First-principles data

Crystal  Symmetry  Case  Theory  Remark  Result
cobalt disilicide  Fm3̄m  V_Co–H complex, H next to 2 Si  DFT (r2SCAN)  not checked against measurements  interstitial H–vacancy binding energy without zero-point correction (positive = attractive) 0.40 eV; vacancy trapping energy of interstitial hydrogen with zero-point correction (positive when trapping is favorable) 0.45 eV
tantalum disilicide  P6₂22  V_Ta–H complex, H next to 2 Si and 1 Ta  RPBE on rescaled r2SCAN geometries  not checked against measurements  interstitial H–vacancy binding energy without zero-point correction (positive = attractive) 0.53 eV; E_b(H–vacancy) for interstitial H (positive = bound, incl. r²SCAN ZPE) 0.55 eV
Nb4N3  I4/mmm  H trapped at a vacancy of Nb, the lowest of the inequivalent Nb sites, H next to 5 Nb  RPBE on rescaled r2SCAN geometries  not checked against measurements  interstitial H–vacancy binding energy without zero-point correction (positive = attractive) 0.06 eV; E_b(H–vacancy) for interstitial H (positive = bound, incl. r²SCAN ZPE) 0.07 eV